Calculated properties

Q: What does r2SCAN+rVV10 give for an iron-on-germanium substitution (5-fold site) in high-temperature Ru2Ge3 (substituted fraction x = 1/24)?
A: The substitution energy is 2.15 eV.

Task: estimate the r²SCAN result for a selenium-on-phosphorus substitution in SrFe2P4 in I4/mmm, #139 (substituted fraction x = 1/16).
Answer: substitution energy 0.89 eV

Q: What does MS-B86bl give for a palladium-on-iridium substitution in PuIr3B2 in P6/mmm, #191 (substituted fraction x = 1/18) (remark: doubtful: it includes the strain energy of another functional's geometry)?
A: The substitution energy is 0.54 eV.

Q: What does GGA-PBEsol give for a silver-on-palladium substitution in Rh2Pd in P-3m1, #164 (substituted fraction x = 1/9)?
A: The substitution energy is 0.46 eV.

Q: What does GGA-PBEsol give for a gallium-on-tungsten substitution in tungsten hemiboride (W2B) in I4/mcm, #140 (substituted fraction x = 1/16)?
A: The substitution energy is 1.29 eV.

Task: estimate the r²SCAN result for Pb substituting for Ni in V3Ni in Pm-3n (1 in 8).
Answer: substitution energy 2.35 eV

Q: What does r²SCAN give for O substituting for N (next to 3 Hf and 3 V) in HfV3Ga2N2 in P3m1 (1 in 8)?
A: The substitution energy is -0.83 eV.

Q: What does r2SCAN+rVV10 give for Re substituting for Hg in zinc-blende HgSe in F-43m (1 in 16) (remark: doubtful)?
A: The substitution energy is 2.61 eV.